Calculated properties

MACE-MPA-0 (machine-learned potential) gives ordered In0.4Al0.6As0.2Sb0.8 (space group Imm2, no. 44) (remark: without LO-TO splitting) a highest phonon wavenumber at q = 0 (without LO–TO splitting) of 296 cm^-1.